Computed values

## Si₂C₃H₆ [Fd-3m], temperature: 300
Boltzmann equation in r2SCAN results
mean width of the phonons, as a share of their frequency, at 300 K by the Boltzmann equation in r2SCAN: 30.29 %